A surface Ga atom (bonded to 3 N, and to C of the adsorbate; 0.1 Å above the adsorbate-free surface's top heavy atom; one of 2 alike) beside reacted AlMe3 (split into CH3Al (on Ga and N) and 2 × CH3 (on Ga)) on bare (10-10) face of GaN (adsorbate coverage of 1.01 per nm²) was studied in r2SCAN on r2SCAN+rVV10 geometries (remark: other products may be lower), where its Bader atomic charge q(Ga) in the electronic ground state equals 1.48 e and its Bader charge on core-ionised Ga, counting the hole's positive charge equals 1.78 e.